Computed values

Formula & Space group & System & Theory & Remark & Result \\
\hline
Hg5 Mn1 Se2 Te4 & P3m1 & - & PBEsol & not the ground state & density of states within about 0.4 eV of the Fermi level 0.110 states/eV per atom; spin polarisation near the Fermi level -11.32 %; largest spin moment on one atom 4.293 μB \\
Ni3 O8 & R$\bar{3}$ & - & SevenNet-l3i5 (machine-learned potential) & not the ground state; without LO-TO splitting & highest zone-center phonon 1138 cm-1 \\
At3 Y1 & Cmcm & - & rVV10 & - & volume 40.1 Å³/atom \\
Cu1 Pt1 Sc1 & Cmcm & - & r2SCAN & - & electron-phonon coupling constant λ 0.339; electrons' mean free path at 300 K 7.355 nm \\
Co1 Mg4 Ni1 Sc4 & Cmmm & - & r2SCAN & - & density 3.235 g/cm³; mean distance to the nearest neighbour 2.887 Å; lattice constant a 4.498 Å; lattice constant b 20.03 Å; lattice constant c 4.498 Å; mean distance from Co to its 8 nearest neighbours 2.722 Å \\
YScSi & I4/mmm & - & MACE-MPA-0 (machine-learned potential) & - & volume 22.9 Å³/atom \\
Ag1 Cu1 In2 Te4 & I$\bar{4}$2m & ε$_{biax}$ = +2% in the (001) plane & PET-OMat-S (machine-learned potential) & - & lowest optical phonon at the zone centre (negative if imaginary) 37.54 cm⁻¹ \\
Ir2PdGa3 & P4/mmm & - & PBEsol & - & resistivity times mean free path, ρλ (in the basal plane) 14.37 10⁻¹⁶ Ω m²; resistivity times mean free path, ρλ (along c) 11.04 10⁻¹⁶ Ω m²; Poisson's ratio (Hill average) 0.366; longitudinal speed of sound in a polycrystal 4.577 km/s; transverse speed of sound in a polycrystal 2.105 km/s; elastic Debye temperature 293.1 K \\
ordered GaP$_{0.8}$Sb$_{0.2}$ & Imm2 & - & HSE06 & - & theoretical smallest direct gap 1.455 eV \\
In2SnGeS4 & P2/m & - & PBEsol & - & mean distance from the S site to its 6 nearest neighbours 2.785 Å \\
Ti4Ni3Cu & Pmmm & - & TPSS & - & density of states within about 0.2 eV of the Fermi level 1.381 states/eV per atom \\
Ba1 Ge1 Zn1 & P6$_3$/mmc & ε$_{biax}$ = +1.6% in the (0001) plane & MACE-MPA-0 (machine-learned potential) & without LO-TO splitting & highest zone-center phonon 147 cm-1 \\